compound; symmetry; method; result
Mg2GeSe4; I-42m; r²SCAN+rVV10; conduction-band effective mass 0.79 m_e
Y4Al2P; C2/m; r2SCAN; "average partial charge on yttrium by Bader partitioning 1.47 e; average partial charge on aluminum by Bader partitioning -1.85 e; average partial charge on phosphorus by Bader partitioning -2.19 e"
CoNi2Pd; R3m; r2SCAN; DOS at E_F 1.01 per eV per atom
Li6Ir2Ge; R-3m; r2SCAN; heat of formation -0.3 eV per atom
KMgAlCl6; P-31c; r²SCAN+rVV10 shifted to the HSE06 gap; "refractive index extrapolated to infinite wavelength 1.65; electronic dielectric constant 2.73; RI at 589 nm 1.67; Δn (long-wavelength limit) 0.009; birefringence at a wavelength of 589 nm 0.010; Abbe no. 52"
SrMg4ZnIn2; R-3m; r2SCAN; "real part of the dielectric constant at a wavelength of 633 nm -24; imaginary part of the dielectric function at 633 nm 30"
Pd3AgGa2; P4/mmm; r2SCAN; "second-order elastic constant C11 182 GPa; second-order elastic constant C12 127 GPa; second-order elastic constant C13 132 GPa; second-order elastic constant C33 174 GPa; second-order elastic constant C44 62.9 GPa; second-order elastic constant C66 56.5 GPa"
LaSc5Al3; P6_3/mcm; r2SCAN; "bare plasma frequency ω_pl 2.49 eV; root-mean-square Fermi velocity 2.29 ×10⁵ m/s; product of resistivity and mean free path 20.2 ×10⁻¹⁶ Ω m²; lowest plasma frequency ω_p 1.55 eV; max. plasma freq. 3.72 eV; resistivity–mean free path product along the best axis 9.75 ×10⁻¹⁶ Ω m²"
Ti5P3; Pnma; r2SCAN; DOS at E_F 0.56 per eV per atom
NaAg3F4; Pmmn; r²SCAN shifted to the HSE06 gap; "calculated excess of the optical onset over the energy gap 0.94 eV; direct-transition absorption onset at α = 10 × 10⁴ cm⁻¹ 3.87 eV; α at 589 nm (direct transitions only) 0.00 per μm; ideal PCE at 0.5 μm absorber thickness (direct transitions only) 4.2 %"
Pu2AsO2; P-3m1; r2SCAN; "bare plasma frequency ω_pl 0.67 eV; root-mean-square Fermi velocity 0.58 ×10⁵ m/s; product of resistivity and mean free path 73.6 ×10⁻¹⁶ Ω m²; lowest plasma frequency ω_p 0.62 eV; max. plasma freq. 0.75 eV; resistivity–mean free path product along the best axis 63.7 ×10⁻¹⁶ Ω m²"
Mg2ZnTeO6; R3; r2SCAN; "mean atoms-in-molecules (AIM) basin volume for Mg 4.7 Å^3; mean atoms-in-molecules (AIM) basin volume for Zn 9.3 Å^3; mean atoms-in-molecules (AIM) basin volume for Te 8.6 Å^3; mean atoms-in-molecules (AIM) basin volume for O 13.3 Å^3"